SrO2 (I4/mmm, tetragonal), (105)-oriented surface, terminated by half a layer of SrO2, with SrO2 beneath, from the bulk band edges
functional: r²SCAN
EA: 0.79 eV